DFT results

Task: estimate the DFT (LDA) result for a MgZrNi$_{2}$Bi$_{2}$(1 1 0) slab [I$\bar{4}$2d, no. 122] (film thickness 10.9 Å) (remark: doubtful: it includes the strain energy of another functional's geometry).
Answer: surface formation energy 1.4 J/m^2

Q: What does WC give for the (001) surface of Ca4Mg [P-421c] (11.5 Å film) (remark: doubtful: it includes the strain energy of another functional's geometry)?
A: The surface formation energy is 0.8 J/m^2.

Task: estimate the DFT-PBEsol result for a Ga$_{5}$N$_{2}$As$_{2}$Sb(11$\bar{2}$0) slab [R3m, no. 160] (film thickness 5.6 Å).
Answer: surface formation energy 0.4 J/m^2

Q: What does PET-OMat-S (machine-learned potential) give for a VRu$_{3}$Ge$_{2}$(1 0 1) slab [P4/mmm, no. 123] (film thickness 5.7 Å)?
A: The surface formation energy is 1.8 J/m^2.

Q: What does MS-PBEl give for a Ni$_{5}$Si(0 0 1) slab [Pmmn, no. 59] (film thickness 9.8 Å) (remark: doubtful: it includes the strain energy of another functional's geometry)?
A: The surface formation energy is 2.5 J/m^2.

Task: estimate the PET-OMat-S (machine-learned potential) result for the (110) surface of NbMnIrAl [F-43m] (10.7 Å film).
Answer: surface formation energy 2.1 J/m^2

Task: estimate the DFT-r2SCAN result for a LaRhGa(1 0 0) slab [P4/nmm, no. 129] (film thickness 4.3 Å).
Answer: surface formation energy 1.1 J/m^2

Task: estimate the HSEsol result for an Y$_{2}$ZrAs$_{3}$(1 1 0) slab [I4/mmm, no. 139] (film thickness 8.4 Å) (remark: doubtful: it includes the strain energy of another functional's geometry).
Answer: surface formation energy 0.8 J/m^2

Task: estimate the DFT-PBEsol result for a GaSnBi(1 0 0) slab [I4mm, no. 107] (film thickness 12.0 Å).
Answer: surface formation energy 0.5 J/m^2

Q: What does PET-MAD-S 1.6 (machine-learned potential) give for a CsBC$_{2}$F$_{8}$(0 1 0) slab [P2$_{1}$/m, no. 11] (film thickness 3.8 Å)?
A: The surface formation energy is 0.1 J/m^2.

Q: What does DFT-PBEsol give for the (10-11) surface of CaZn2P2 [P-3m1] (12.3 Å film)?
A: The surface formation energy is 1.0 J/m^2.

Task: estimate the PET-OMat-S (machine-learned potential) result for the (110) surface of TaCo4Al5 [P4/mmm] (4.0 Å film).
Answer: surface formation energy 2.0 J/m^2

Task: estimate the DFT-r2SCAN result for a Hf$_{4}$RhCu(1 1 0) slab [P4/mmm, no. 123] (film thickness 9.0 Å).
Answer: surface formation energy 2.0 J/m^2

Task: estimate the r2SCAN+SOC result for a Sc$_{5}$Ga$_{2}$N$_{7}$(0 0 1) slab [C2/m, no. 12] (film thickness 13.7 Å).
Answer: surface formation energy 2.1 J/m^2

Q: What does DFT-HSE06 give for the (11-20) surface of Cs2PdTeO6 [P-3m1] (12.8 Å film)?
A: The surface formation energy is 0.2 J/m^2.

Task: estimate the PET-MAD-S 1.6 (machine-learned potential) result for a PdSn(10$\bar{1}$0) slab [P6$_{3}$/mmc, no. 194] (film thickness 3.5 Å).
Answer: surface formation energy 1.0 J/m^2

Task: estimate the DFT-PBEsol result for a Ba$_{2}$AuCu(11$\bar{2}$0) slab [R3m, no. 160] (film thickness 9.1 Å).
Answer: surface formation energy 0.6 J/m^2

Q: What does DFT-r2SCAN give for a Hf$_{2}$NiC(1 1 0) slab [Cmcm, no. 63] (film thickness 16.4 Å)?
A: The surface formation energy is 2.7 J/m^2.

Q: What does SevenNet-l3i5 (machine-learned potential) give for an α-PbO2-type MgF$_{2}$(0 1 0) slab (film thickness 8.3 Å)?
A: The surface formation energy is 0.7 J/m^2.

Q: What does DFT-PBEsol give for an InNiO$_{3}$(0 0 1) slab [Pnma, no. 62] (film thickness 10.2 Å) (remark: doubtful)?
A: The surface formation energy is 1.3 J/m^2.

Task: estimate the PET-MAD-S 1.6 (machine-learned potential) result for a CaTiF$_{6}$(1 0 0) slab [C2/m, no. 12] (film thickness 12.3 Å).
Answer: surface formation energy 0.4 J/m^2

Q: What does SevenNet-0 (machine-learned potential) give for a V$_{4}$Cr(10$\bar{1}$1) slab [R$\bar{3}$m, no. 166] (film thickness 6.9 Å)?
A: The surface formation energy is 3.2 J/m^2.

Task: estimate the MACE-MPA-0 (machine-learned potential) result for a SrLaGa$_{2}$(0 1 0) slab [P2$_{1}$/m, no. 11] (film thickness 8.7 Å).
Answer: surface formation energy 0.7 J/m^2

Task: estimate the optB88-vdW result for a Mo$_{2}$N$_{3}$(0 1 0) slab [Cm, no. 8] (film thickness 4.3 Å) (remark: doubtful: it includes the strain energy of another functional's geometry).
Answer: surface formation energy 2.5 J/m^2